{"formula": "LaTh2", "sg": "I4/mmm", "xc": "DFT-PBEsol", "resistivity at 300 K [μΩ cm]": 30.7}
{"formula": "BeCuSe2", "sg": "P-4m2", "xc": "DFT-PBEsol", "resistivity at 300 K [μΩ cm]": 33.6}